First-principles data

With PET-OMat-S (machine-learned potential), we obtain for ZrW2MoN4 (P3m1, #156) a mean atomic volume of 10.6 Å³ per atom.